Calculated properties

Within r2SCAN+rVV10 with HSE06 band edges, a native Te interstitial (Te(i)) in ordered CdTe0.5Se0.5 (space group P-4m2) is found to have a full width at half maximum of the emission band at 300 K for electron capture at charge +1 of 0.30 eV.
A Na-for-Ba substitution (NaBa) in Ba2Si (dibarium silicide) (space group Pnma) (4c site (0.15, 0.25, 0.58)) was studied in HSE06, where its (0/−1) CTL above the VBM equals 0.00 eV and its (0/−1) CTL below the CBM equals 0.30 eV.
Within HSE06, the H-N pair (H(i)–N(P)) in InP (indium phosphide) is found to have a pairing energy (> 0 is attractive) for N(P)× + H(i)• → (N(P)-H(i))• of 1.25 eV and a pairing energy (> 0 is attractive) for N(P)× + H(i)• + e⁻ → (N(P)-H(i))× of 1.30 eV.
a (100)-oriented PbTi3O7 surface (space group P21/m) (outermost layer half a plane of Pb, subsurface O) was studied in r2SCAN, where its γ_surf equals 0.7 J/m^2.
An interstitial Ag atom (Ag(i)) in Si (silicon) (growth conditions most conducive to defect formation) was studied in r2SCAN with HSE06 band edges, where its defect formation enthalpy with the Fermi energy at midgap equals 2.42 eV.
A Li-for-Sr substitution (LiSr) in Sr2MgTeO6 (space group C2/m) (growth conditions most conducive to defect formation) was studied in r2SCAN with HSE06 band edges, where its formation energy (charge +2, Fermi level at VBM) equals 1.99 eV, its formation energy (charge 0, Fermi level at VBM) equals 2.23 eV and its formation energy (charge -1, Fermi level at VBM) equals 3.30 eV.
Within DD-RSH-CAM, O vacancy in SrBi6O4(PO4)4 (space group P-1) (site 2i at 0.32 0.91 0.9) is found to have a (+2/0) CTL above the VBM of 3.23 eV and a (+2/0) CTL below the CBM of 2.81 eV.
Interstitial H in SrMg2Bi2 (space group P-3m1) (in the growth that favours it most) was studied in r2SCAN+rVV10 with HSE06 band edges, where its defect formation enthalpy with the Fermi energy at midgap equals 1.35 eV.
a (110)-oriented MgCdZn2O4 surface (space group I-42m) (outermost layer O, subsurface 2 Zn, from the bulk band edges) was studied in HSE06, where its electron affinity χ equals 4.7 eV.
Within r2SCAN, the (110) surface of Zr2Co (space group I4/mcm) (ending in half a plane of Zr over Zr) is found to have a work function of 3.4 eV.
Within r2SCAN, δ-hafnium nitride is found to have a minimum hafnium–nitrogen bond distance d_min of 2.26 Å.
Within r2SCAN+U, a (01-1)-oriented SrV4O10 surface (space group P-1) (outermost layer O (out of VO), subsurface V (out of VO) and O) is found to have an unoccupied surface-state position below the conduction band edge of 0.20 eV and a directionally averaged tensile surface stress of 1.0 N/m.